formula & space group & case & functional & remark & result & lab value \\
\hline
InHgMg & Pnma & - & DFT (r2SCAN) & - & formation energy -0.1 eV per atom & - \\
Ag$_{2}$Ca$_{2}$I & R$\bar{3}$m & - & r2SCAN+rVV10 & - & density 4.74 g/cm³; energy above competing phases 85 meV/atom; cohesive energy 3.10 eV/atom; states at Fermi level 0.49 per eV per atom & - \\
AgCdAl7 & P-3m1 & - & DFT (PBEsol) & - & formation energy 0.0 eV per atom & - \\
SrTeO$_{3}$ (strontium tellurite) & R3c & - & DFT (r2SCAN) & - & static dielectric constant 10 & - \\
WOBr$_{3}$ (tungsten oxytribromide) & C2/m & - & DFT (r2SCAN) & - & electronic permittivity 5.68; lowest optical vibration 23 cm⁻¹; highest vibration at Γ, with the longitudinal shift 746 cm⁻¹; largest principal refractive index 2.69; largest principal Born charge of W 11.49 e & - \\
TaCu$_{3}$TeSe$_{3}$ & R3m & - & r2SCAN+rVV10 & - & formation energy -0.5 eV per atom & - \\
SnNi$_{4}$ScH & F$\bar{4}$3m & - & DFT (r2SCAN) & - & density 7.85 g/cm³; cohesive energy 4.36 eV/atom; states at Fermi level 0.475 per eV per atom & - \\
SbTeI (antimony telluroiodide) & P3m1 & - & r2SCAN+rVV10 & - & density 5.72 g/cm³; energy above competing phases -28 meV/atom; cohesive energy 2.51 eV/atom & SbTeI (orthorhombic): density = 5.96 g/cm³ (X-ray density) \\
rammelsbergite (nickel diarsenide) & Pnnm & - & DFT (r2SCAN) & - & net magnetic moment 0.0 μB per atom & - \\
TcZr$_{3}$Hf$_{3}$Sb$_{2}$ & P$\bar{6}$2m & - & DFT (PBEsol) & - & net magnetic moment 0.0 μB per atom & - \\
Sr$_{4}$Cl$_{5}$F$_{3}$ & Pm & - & hybrid DFT (HSE06) & - & calculated least direct gap 6.90 eV & - \\
ScLi$_{4}$SeBr$_{5}$ & C2/m & - & DFT (r2SCAN) & without LO-TO splitting & highest zone-center phonon frequency 302 cm⁻¹ & - \\
KCu2S2 & C2/m & wavelength: 633, thickness: 10 & PBE, for the best-conducting or the mean polarisation & - & energy of the lowest plasmon for the best-conducting or the mean polarisation 1.61 eV & - \\
Pd$_{2}$LuCa & Fm$\bar{3}$m & - & DFT (r2SCAN) & - & share of sunlight that a flat surface absorbs 31 %; plasmonic quality −ε1/ε2 at 633 nm 1.73; reflectance at 633 nm 75 %; transmittance of daylight through a film 10 nm thick 54 %; contrast of the reflectance between polarisations at 633 nm 0 points; mean ε2 of the transitions between bands from 800 to 2500 nm 20.8 & - \\
KGe$_{2}$SbTe$_{4}$ & R$\bar{3}$m & - & r2SCAN+rVV10 & - & lowest optical vibration 42 cm⁻¹; highest vibration at Γ, with the longitudinal shift 177 cm⁻¹ & - \\
Cs$_{2}$HfCl$_{6}$ (cesium hexachlorohafnate) & Fm$\bar{3}$m & - & r2SCAN, of the electrons alone, at long wavelengths & - & birefringence 0.000; refractive index 1.698 & - \\